First-principles data

Zr$_{5}$Sn$_{3}$ [P6$_{3}$/mcm] by r²SCAN (remark: without LO-TO splitting) → highest zone-center phonon frequency 272 cm-1
SrVO3 [P-1], at 600 K by r2SCAN+U → frequency below which heat is carried in 100 nm grains (50%) 81 cm-1, frequency below which heat is carried in 100 nm grains (90%) 625 cm-1